Calculated properties

O at the Σ11 (113)[1-10] symmetric tilt grain boundary in fcc Al, one solute atom per 0.93 nm²; RPBE (remark: the same calculation in r2SCAN missed its lab check); segregation energy from an interstitial site in bulk Al (negative if bound) (most stable site) -0.09 eV